Compound & Space group & Theory & Birefringence at 589 nm & RI at 589 nm & Calculated absorption onset relative to the band gap [eV] \\
\hline
PtSc6Cl10 & P-1 & an independent-particle absorption spectrum (r2SCAN+rVV10, shifted to HSE06's gap) & 0.841 & 2.27 & 0.16 \\